Q: What does ωB97M-V//r²SCAN+rVV10 give for the reaction Zr(CF3COO)4* → Zr(CF3COO)4(g) at the added Zr atom (originally bonded to 6 F) on β-ZrF4(100) with one added ZrF4 unit (1.54 nm² cell) (remark: not checked against measurements; a state may be metastable)?
A: The E_des(etch product) is 3.79 eV.

Q: What does RPBE//r²SCAN+rVV10 give for the reaction Al(acac)3* → Al vacancy + Al(acac)3(g) at a top Al atom (originally bonded to 6 F) on α-AlF3(01-12) at its sixfold site (1.92 nm² cell) (remark: not checked against measurements; a state may be metastable; crowded by its periodic images)?
A: The E_des(etch product) is 0.51 eV.

Task: estimate the HSE06-D3(BJ)//r²SCAN+rVV10 result for the reaction CrCl2* + F* → Cr vacancy + CrFCl2(g) at a top Cr atom (originally bonded to 5 F) on CrF₃(01-12) surface at its five-coordinated site (1.27 nm² cell) (remark: not checked against measurements; a state may be metastable; includes a rearrangement of the surface).
Answer: E_des(etch product) 5.42 eV

Task: estimate the HSE06-D3(BJ)//r²SCAN+rVV10 result for the reaction Sn(NMe2)3* + F* → Sn vacancy + SnF(NMe2)3(g) at a top Sn atom (originally bonded to 6 F) on SnF₄(001) (1.65 nm² cell) (remark: not checked against measurements; a state may be metastable).
Answer: E_des(etch product) 3.99 eV